| crystal | system | method | remark | Gibbs energy ΔG of the post-reactive complex relative to the reactants at infinite separation (25 °C) [kJ mol⁻¹] |
|---|---|---|---|---|
| wet-etch step in which aqueous HF2⁻ cleaves the Si-Si dimer bond of Si(OH)-Si on the H-capped nine-atom Si(100) cage representing silicon | explicit solvation by 3 further H2O, 1 mol dm⁻³ etchant, by an associative mechanism | PBE0-D3(BJ)/SMD//B3LYP-D4 | this method missed its lab check | -53.6 |
| Al-O bond-breaking step in the wet etch of Al(OH)2(H2O)-OSi(OH)3 (cluster model of Al silicate) by aqueous HF with H3O⁺ | 3 extra explicit H2O, [preassociated etchant] = 1 M, via initial coordination of the entering group to the metal | ωB97M-V/C-PCM//B3LYP-D4 | this method missed its lab check; includes the metal's uptake of water; the metal may hold too few waters; forms with a further bridge, which can be much lower, were left out | -38.7 |
| the aqueous cleavage of the Si-Si bond of Si(OH)3-SiH3 (a cluster model of silicon) by HO2⁻ (keeping its O-O bond) | 3 further explicit waters, etchant at 1 mol/L, associative path | r2SCAN-D4/SMD//B3LYP-D4 | this method missed its lab check | -96.7 |
| breaking of the silicon-silicon bond in SiH2(OH)-SiH3 (a molecular model of silicon) by the OH⁻ ion in water | explicit solvation by 3 further H2O, 1 mol dm⁻³ etchant, by an associative mechanism | PBE0-D3(BJ)/SMD//B3LYP-D4 | this method missed its lab check | -93.9 |
| acid hydrolysis of the Si–O bond in the SiO2 cluster model Si(OH)3-OSi(OH)3 by aqueous H3O⁺ | explicit solvation by 4 further H2O, 1 mol dm⁻³ etchant, by an associative mechanism | ωB97M-V/C-PCM//B3LYP-D4 | this method missed its lab check; probably too high, as the hydronium must stay beside the bond | 43.3 |
| the aqueous cleavage of the Si-N bond of Si(SiH3)(NH2)2-NHSiH3 (a cluster model of silicon-rich nitride) by H3PO4 | 3 further explicit waters, etchant at 1 mol/L, associative path | r2SCAN-D4/SMD//B3LYP-D4 | this method missed its lab check | -43.0 |
| cleavage of the In–P bond by H2SO4 in water for the In(OH)2(H2O)-PH2 cluster model of InP | 3 extra explicit H2O, [preassociated etchant] = 1 M, via initial coordination of the entering group to the metal | PBE0-D3(BJ)/SMD//B3LYP-D4 | this method missed its lab check; includes the metal's uptake of water; the metal may hold too few waters | -52.5 |
| reaction of Si(OSiH3)2(OCH3)–OSiH3 (model compound for SiO2) with HF and the H3O⁺ ion that cleaves the Si–O linkage in water | with 3 extra water molecules treated explicitly, 1 mol L⁻¹ preassembled etchant, via an associative pathway | PBE0-D3(BJ)/SMD//B3LYP-D4 | this method missed its lab check | 22.4 |